When Ni3 O2 Se4 (R3) is calculated with LDA (remark: doubtful: the cell and its end members may not have kept one structure), the ΔE<sub>mix</sub> vs. P-3m1 NiO<sub>2</sub> and P-3m1 NiSe<sub>2</sub> is 219.0 meV per atom.